* zinc-blende GaAs (F-43m, no. 216), complex of Sn substituting for Ga and a vacancy on the As sublattice, charge +1, spin 1/2, about Cs symmetry, nucleus: Ga with 4 As at 2.45 to 2.47 Å, 4.15 Å from the atom with the most spin: r²SCAN on HSE06 geometries (remark: this charge is never the stable one) net spin on the atom (in its Voronoi cell) 0.026 electrons
* decomposition of surface-bound HCOOH to surface-bound COOH and H on Ru(0001) with 11.8 coadsorbed F atoms per nm², cell cross-section 1.02 nm^2: optB88-vdW//rev-vdW-DF2 (remark: the same calculation in rev-vdW-DF2 missed its lab check on clean surfaces' barriers; any barrier to entering the layer is left out) energy of the transition state relative to the gas-phase reactant 0.31 eV